Calculated properties

BaLaAlO4 (P212121); DFT-r2SCAN; second-order elastic constant C44: 49.3 GPa; second-order elastic constant C55: 65.9 GPa; second-order elastic constant C66: 41.7 GPa
CsLaHgS3 (Cmcm); r2SCAN+rVV10; shortest Hg–S bond length: 2.48 angstrom; shortest La–S bond length: 2.90 angstrom; shortest Cs–S bond length: 3.50 angstrom